Calculated properties

According to RPBE ΔSCF on r2SCAN+rVV10 geometries, a surface Ru atom (bonded to H and 9 Ru, and to C of the adsorbate; level with the adsorbate-free surface's top heavy atom; one of 4 alike) beside intact adsorbed Mo(C6H6)2 on pristine ruthenium (0001) substrate (coverage = 0.99/nm2) (remark: its lab check passed, but had no case like this; partly dissociated, with a bond stretched by over 18%; at best metastable, as a reacted form is lower) has a Ru 3d5/2 core-level binding energy (CLBE, Fermi-level reference, aligned to one measured peak) of 279.67 eV and a Ru 3d5/2 relative binding energy (substrate line set to zero) of -0.33 eV.
According to r2SCAN ΔSCF on r2SCAN+rVV10 geometries, a surface Ru atom (bonded to H, 6 Al and 4 Ru; level with the adsorbate-free surface's top heavy atom) beside intact adsorbed Ru(EtCp)2 on clean RuAl(110) surface (coverage = 1.00/nm2) (remark: its lab check passed, but had no case like this; partly dissociated, with a bond stretched by over 18%; its calibration, in a metal, may not carry over; at best metastable, as a reacted form is lower) has a Ru 3d5/2 core-level binding energy (CLBE, Fermi-level reference, aligned to one measured peak) of 278.61 eV.